Formula	Symmetry	Method	Remark	Result
Cu2HgSnTe3S	Cm, monoclinic	r2SCAN+rVV10	-	elastic tensor component C44 29.3 GPa; elastic tensor component C55 27.2 GPa; elastic tensor component C66 13.1 GPa; elastic tensor component C15 -1.8 GPa; elastic tensor component C25 0.6 GPa; elastic tensor component C35 -1.1 GPa
Pd2CuSn	Pmma	DFT-r2SCAN	-	elastic tensor component C44 44.6 GPa; elastic tensor component C55 44.9 GPa; elastic tensor component C66 59.0 GPa
CoAu4Zn5	P4/mmm, tetragonal	DFT-r2SCAN	-	elastic tensor component C11 146 GPa; elastic tensor component C12 131 GPa; elastic tensor component C13 126 GPa; elastic tensor component C33 159 GPa; elastic tensor component C44 59.3 GPa; elastic tensor component C66 66.4 GPa
C13H13AgN4O3S	P-1, triclinic	r2SCAN+rVV10	-	elastic tensor component C11 20.2 GPa; elastic tensor component C12 14.5 GPa; elastic tensor component C13 18.7 GPa; elastic tensor component C22 26.2 GPa; elastic tensor component C23 16.7 GPa; elastic tensor component C33 30.6 GPa
perovskite NdRhO3	-	DFT-r2SCAN	-	elastic tensor component C44 47.7 GPa; elastic tensor component C55 118 GPa; elastic tensor component C66 80.9 GPa
Ba3Ge2N2	P21/m	r2SCAN+rVV10	-	elastic tensor component C46 -4.1 GPa
Al9Si2O16(BO3)	Cm	DFT-r2SCAN	-	elastic tensor component C44 111 GPa; elastic tensor component C55 82.1 GPa; elastic tensor component C66 81.8 GPa; elastic tensor component C15 -13.7 GPa; elastic tensor component C25 1.9 GPa; elastic tensor component C35 -9.8 GPa
Sr2PdSn	Amm2	DFT-r2SCAN	-	elastic tensor component C44 19.6 GPa; elastic tensor component C55 11.6 GPa; elastic tensor component C66 9.9 GPa
Ba3Hf2VO9	C2/m, monoclinic	r2SCAN+U	-	elastic tensor component C46 -5.1 GPa
Sc3CrB7	Cmcm, orthorhombic	DFT-r2SCAN	-	elastic tensor component C44 212 GPa; elastic tensor component C55 210 GPa; elastic tensor component C66 197 GPa
Y3Mg3PtCuAg	P-6	DFT-r2SCAN	-	elastic tensor component C11 90.6 GPa; elastic tensor component C12 45.2 GPa; elastic tensor component C13 63.9 GPa; elastic tensor component C33 87.0 GPa; elastic tensor component C44 37.1 GPa
MoRh2Pt2	C2/m, monoclinic	DFT-r2SCAN	-	elastic tensor component C11 451 GPa; elastic tensor component C12 221 GPa; elastic tensor component C13 183 GPa; elastic tensor component C22 421 GPa; elastic tensor component C23 224 GPa; elastic tensor component C33 437 GPa
TiCu5Ga2	P4/mmm	DFT-r2SCAN	-	elastic tensor component C11 255 GPa; elastic tensor component C12 49.1 GPa; elastic tensor component C13 136 GPa; elastic tensor component C33 169 GPa; elastic tensor component C44 91.5 GPa; elastic tensor component C66 6.2 GPa
CaMnSiO4	Pnma, orthorhombic	r2SCAN+U	-	elastic tensor component C11 142 GPa; elastic tensor component C12 81.1 GPa; elastic tensor component C13 71.4 GPa; elastic tensor component C22 177 GPa; elastic tensor component C23 85.7 GPa; elastic tensor component C33 207 GPa
Y3FeAl3Ge2	P-62m, hexagonal	DFT-r2SCAN	-	elastic tensor component C11 159 GPa; elastic tensor component C12 41.4 GPa; elastic tensor component C13 55.9 GPa; elastic tensor component C33 193 GPa; elastic tensor component C44 95.3 GPa
Ca2Mn(BO3)2	C2/m, monoclinic	r2SCAN+U	-	elastic tensor component C11 222 GPa; elastic tensor component C12 69.8 GPa; elastic tensor component C13 84.9 GPa; elastic tensor component C22 254 GPa; elastic tensor component C23 65.9 GPa; elastic tensor component C33 171 GPa
Sr2CuAgSb2	P-6m2, hexagonal	r2SCAN+rVV10	-	elastic tensor component C11 127 GPa; elastic tensor component C12 42.4 GPa; elastic tensor component C13 24.5 GPa; elastic tensor component C33 64.7 GPa; elastic tensor component C44 30.9 GPa
CaTi4O8	P-1	r2SCAN+U	-	elastic tensor component C45 1.1 GPa; elastic tensor component C46 1.6 GPa; elastic tensor component C56 -6.2 GPa
Sc2PtSn2	C2/m, monoclinic	DFT-r2SCAN	-	elastic tensor component C11 170 GPa; elastic tensor component C12 65.3 GPa; elastic tensor component C13 63.8 GPa; elastic tensor component C22 137 GPa; elastic tensor component C23 91.2 GPa; elastic tensor component C33 121 GPa
C6H6N2O8U	Pc, monoclinic	r2SCAN+rVV10	-	elastic tensor component C11 33.0 GPa; elastic tensor component C12 19.7 GPa; elastic tensor component C13 23.4 GPa; elastic tensor component C22 41.0 GPa; elastic tensor component C23 14.6 GPa; elastic tensor component C33 63.6 GPa
V5WMo6	Immm, orthorhombic	DFT-r2SCAN	-	elastic tensor component C44 63.1 GPa; elastic tensor component C55 135 GPa; elastic tensor component C66 61.4 GPa
TaW3Mo4	Pmmm, orthorhombic	DFT-r2SCAN	-	elastic tensor component C11 504 GPa; elastic tensor component C12 169 GPa; elastic tensor component C13 171 GPa; elastic tensor component C22 455 GPa; elastic tensor component C23 224 GPa; elastic tensor component C33 451 GPa
AuInSnSe3	Cmcm, orthorhombic	r2SCAN+rVV10	-	elastic tensor component C11 78.2 GPa; elastic tensor component C12 26.8 GPa; elastic tensor component C13 35.7 GPa; elastic tensor component C22 48.3 GPa; elastic tensor component C23 36.9 GPa; elastic tensor component C33 145 GPa
Pd2PtTe6	C2/m, monoclinic	r2SCAN+rVV10	elastically unstable	elastic tensor component C46 12.6 GPa